Simulation summary

## a-Al₂O₃ with a surface OH coverage of 7.2 per nm², WF6 adsorbed on a full inhibitor layer of aniline (bound by aniline + OH* → C6H6N* + H2O; 4.5 per nm²), 1.11 nm² periodic slab model
optB88-vdW//r²SCAN+rVV10 results
remark: not checked against measurements; one patch of a glass that a learned potential made; the slab has a lower form
molecular adsorption energy (negative if bound): -0.42 eV

## monoclinic InGaZnO₄ [P2/m, #10], (Vac_{Zn}–Hf_{In}) defect complex, chemically ordered cations, lowest-energy relaxed structure in each charge state
DD-r²SCAN results
remark: not checked against measurements
relaxation volume (charge -1, Fermi level at the valence band top): -2.4 Å³
relaxation volume (charge -1, Fermi level at the conduction band bottom): -6.0 Å³
slope of the formation energy with tensile biaxial strain in the (001) plane (charge -1, Fermi level at the valence band top): -98 meV/%
slope of the formation energy with tensile strain under uniaxial stress along [100] (charge -1, Fermi level at the valence band top): -47 meV/%

## amorphous Si3N4 with 4.3 NH2 and 4.3 NH per nm², reaction N-H* + Mo(MeCp)(CO)2(NO) → N-Mo(CO)2(NO)* + MeCpH (Mo(MeCp)(CO)2(NO) = dicarbonyl(methylcyclopentadienyl)(nitrosyl)molybdenum) at a full inhibitor layer of acetic acid (bound by AcOH + NH2* → C2H3O2* + NH3; 4.3 per nm²), 1.16 nm² cell, gas at 10 Pa
transition-state theory on rev-vdW-DF2//r²SCAN+rVV10 results
remark: not checked against measurements; its edge-sharing tetrahedra may be unusually reactive; one patch of a glass that a learned potential made; the slab has a lower form; with estimated vibrations
log10 of the net rate per site in s⁻¹, ignoring competing reactions (150 °C): -26.1
log10 of the net rate per site in s⁻¹, ignoring competing reactions (250 °C): -21.6
log10 of the net rate per site in s⁻¹, ignoring competing reactions (350 °C): -18.5

## gaseous Mo(MeCp)(CO)(NO), name: carbonyl(methylcyclopentadienyl)(nitrosyl)molybdenum
binary-encounter-Bethe (BEB) theory on Hartree-Fock orbitals with an ωB97M-V threshold results
remark: not checked against measurements; its ionization threshold is unsure; Hartree-Fock's electronic state may differ from DFT's
peak total electron-impact ionization cross section: 23.8 Å²
electron energy at the peak of the ionization cross section: 79 eV

## Zr-doped Σ7 (213̄0)[0001] symmetric tilt grain boundary of hcp Ru, area per solute atom of 0.61 nm²
RPBE results
remark: only its sign in r2SCAN was checked against measurements; the host has moments that may be an artifact
Rice-Wang change in the work of separation per solute atom (negative if embrittling) (solute left where the cleavage finds it): 0.45 eV

## the gas-phase dissociative ionization e⁻ + GeMe2Cl2 → GeMeCl2 + CH3⁺ + 2 e⁻
PBE0-D3(BJ)//ωB97X-D3(BJ) results
remark: not checked against measurements
thermochemical threshold energy at 0 K: 13.27 eV

## gaseous WCl5(PMe3)⁺, cation of: pentachloro(trimethylphosphine)tungsten
ωB97M-V//ωB97X-D3(BJ) results
ground-state spin multiplicity: 1

## fluorinated monoclinic HfO2(-111), with 18.3 F per nm², surface F atom (bonded to 2 Hf; 1.1 Å below the adsorbate-free surface's top heavy atom; one of 2 alike) beside intact adsorbed SiMe3Cl, coverage 0.76 per nm²
r²SCAN on r²SCAN+rVV10 geometries results
remark: the surface is metastable, as it has a lower form; a bond of the surface opens
Bader charge of F (ground state): -0.72 e
Bader charge of F (with the core hole, counting its charge): 0.00 e
range of the initial-state F 1s shifts over the like atoms (highest less lowest): 0.48 eV

## outdiffusion of atomic carbon at the cobalt/silicon-terminated CoSi₂(110) surface, 1.2 C atoms/nm², from the most stable subsurface site within 2.15 Å of the surface to the most stable surface site
RPBE + harmonic transition-state theory on rescaled rev-vdW-DF2 geometries and vibrations results
remark: not checked against measurements; a lower route may have been missed
log10 of the rate constant in s⁻¹ (200 °C): 10.1
log10 of the rate constant in s⁻¹ (300 °C): 10.6
log10 of the rate constant in s⁻¹ (400 °C): 11.0

## B2 YRh [Pm3̄m, #221], relaxed using the r2SCAN functional
PBEsol + Boltzmann transport with a constant relaxation time results
remark: the same calculation in r2SCAN missed its lab check on Hall coefficients for a constant mean free path; the mean Hall coefficient's sign depends on the scattering that is assumed
ordinary weak-field Hall coefficient at 295 K (negative if electron-like): 0.655 ×10⁻¹⁰ m³/C

## IrAl [Pm-3m], free-standing 1.47 nm diameter [100] nanowire, 38 atoms per repeat, as Al19Ir19
PBEsol + non-self-consistent spin-orbit coupling on rescaled r²SCAN geometries results
density of states at the Fermi level: 0.377 states/(eV atom)

## one Ca atom on free-standing monolayer GaSe with one Se vacancy in the upper face
RPBE on r²SCAN+rVV10 geometries results
remark: not checked against measurements; from below, a trap on the path costs more to leave
barrier to pass through the sheet from where it lands (from above): 1.07 eV
barrier to pass through the sheet from where it lands (from below): 0.80 eV